TASK predicts that the oxygen vacancy near the interface between amorphous Al2O3 and ZnO(11-20) (2.4 Å into the ZnO from interface 2, site bonded to 4 Zn) (remark: one site in one model; not converged with the cell's size; the same calculation in HSE06 missed its lab check) has an effective correlation energy U (charge +1) of -0.49 eV.
HISS gives a Si vacancy defect near the (001) Si/Si2N2O interface (0.9 Å into the Si from interface 2, at a site bonded to 1 N + 1 O + 2 Si) (remark: one site in one model; the carrier is trapped on other atoms nearby; a broken-symmetry spin state; the same calculation in HSE06 missed its lab check) an effective correlation energy U (charge 0) of 0.83 eV.
r²SCAN predicts that a Ga vacancy near the interface of pseudomorphic Al0.5Ga0.5N on GaN(0001) (6.2 Å into the GaN from interface 1, the Ga face, (0001), of GaN against Al0.5Ga0.5N, at a site bonded to 4 N) (remark: one site in one model; the same calculation in HSE06 missed its lab check) has an effective correlation energy U (charge -1) of 0.41 eV and an effective correlation energy U (charge -2) of 0.41 eV.
HSE06 gives an interstitial O defect in the near-interface region of an amorphous Al2O3/bixbyite In2O3(001) stack (2.7 Å into amorphous Al2O3 from interface 2, bonded to 1 Al + 1 In + 1 O at charge +2 and to 2 Al + 2 In at charge -2) (remark: one site in one model; not converged with the cell's size; its depth differs with its charge; this method missed its lab check) an effective correlation energy U (charge +1) of -0.58 eV.
HSE06 gives a near-interface Si_C defect in SiO2/4H-SiC(11-20) (4-fold Si-coordinated site in 4H-SiC, 0.5 Å away from interface 1) (remark: one site in one model; includes a wider rearrangement of the stack; involves a charge that breaks a bond of the interface's own; this method missed its lab check) an effective correlation energy U (charge +1) of -0.06 eV, an effective correlation energy U (charge 0) of 2.21 eV and an effective correlation energy U (charge -1) of -0.19 eV.
r²SCAN predicts that interstitial hydrogen close to the interface between Al2SiO5 and GaN(0001) (depth 3.3 Å in amorphous Al2SiO5 from interface 2 (N-polar (000-1) GaN/a-Al2SiO5), q = +1: bonded to 1 O, q = -1: bonded to 2 Al) (remark: one site in one model; includes a wider rearrangement of the stack; not converged with the cell's size; the same calculation in HSE06 missed its lab check) has an effective correlation energy U (charge 0) of -3.90 eV.
r²SCAN predicts that an O-vacancy defect close to the Al2O3-on-GaAs(001) interface (GaAs termination: Ga) (0.1 Å into the amorphous Al2O3 from interface 2, the lower cation-terminated (001) face of GaAs against Al2O3, at a site bonded to 1 Al + 2 Ga) (remark: one site in one model; a lower structure may be missing; the same calculation in HSE06 missed its lab check) has an effective correlation energy U (charge +1) of -0.88 eV.
HISS predicts that interstitial H near the interface of HfO2 on GaAs(110) (6.2 Å into the GaAs from interface 2, the lower (110) face of GaAs against HfO2, bonded to 1 As + 1 Ga at charge +1, bonded to 1 Ga at charge -1) (remark: one site in one model; its depth differs with its charge; the same calculation in HSE06 missed its lab check) has an effective correlation energy U (charge 0) of -0.91 eV.
HSE06 gives near-interface N vacancy in Si3N4/GaN(1-100) (distance to interface 2 = 5.2 Å, in a-Si3N4, Si coordination number 3) (remark: one site in one model; this method missed its lab check) an effective correlation energy U (charge 0) of -0.08 eV.
HSE06 predicts that O at an interstitial site in amorphous In-Zn oxide (In:Zn = 2:1 at. ratio) (at a site where it relaxes in charge state 0 to a peroxide ion, with O–In bonds of 2.21 and 2.37 Å on one O and 2.18 and 2.18 Å on the other) (remark: a learned potential made the glass; not checked against measurements, and a related check on crystals missed; a single hole may be bound too weakly; one site in one model; includes a lasting rearrangement of the glass) has an effective correlation energy U of -1.55 eV.
r²SCAN gives near-interfacial O_i defect in an a-HfO2/a-InGaZn4O7 stack (0.3 Å from interface 2 on the amorphous HfO2 side, 1 O neighbours at q = +2, 1 Hf, 1 In and 1 Zn neighbours at q = -2) (remark: one site in one model; includes a wider rearrangement of the stack; the defect moves or rebonds away from this site; not converged with the cell's size; its depth differs with its charge; the same calculation in HSE06 missed its lab check) an effective correlation energy U (charge 0) of 0.45 eV.
HISS predicts that an O vacancy near the amorphous SiO2/β-Ga2O3(010) interface (layer: amorphous SiO2, distance from interface 1: 0.4 Å, bonded atoms: 2 Ga + 1 Si) (remark: one site in one model; not converged with the cell's size; the same calculation in HSE06 missed its lab check) has an effective correlation energy U (charge +1) of -1.38 eV.